Calculated properties

## SrAg2Hg [Cmcm, orthorhombic], ε_[001] = +3.6%, uniaxial
CHGNet 0.3.0 (machine-learned potential) results
energy relative to the unstrained cell: 1.918 meV/atom
uniaxial stress, positive in tension: 0.678 GPa

## TaZrCN [Pmm2], at 4 GPa
PBEsol results
density of states within about 0.2 eV of the Fermi level: 0.776 states/eV per atom
mean Fermi velocity: 3.043 10⁵ m/s